Simulation summary

With PET-MAD-S 1.6 (machine-learned potential), we obtain for tetragonal LaSc2S4I (No. 123) a lowest optical phonon at the zone centre (negative if imaginary) of -33.09 cm⁻¹.
Calculations on cubic Cs2InScH6 (No. 225) (constrained to the Cs2InAlH6 lattice) with r²SCAN yield a hole mass (harmonic mean over directions) of 0.439 m_e.